Simulation summary

We ran r²SCAN on Pr3Si2O7Cl3 in P21 and found that its electron Fröhlich coupling constant is 4.63, its polaron binding energy for electrons is 221 meV, its dimensionless Fröhlich hole–phonon coupling constant is 8.61 and its effective longitudinal optical phonon frequency is 44 meV.